Calculated properties

Calculations on Nb at the Σ11 (113)[1-10] symmetric tilt grain boundary in fcc Cu (one solute atom per 0.85 nm²) with RPBE (remark: only its sign in r2SCAN was checked against measurements) yield a change in ideal work of separation per segregant atom, Rice-Wang thermodynamic model, segregant at its most favourable site on either fracture surface (negative if embrittling) of -0.04 eV.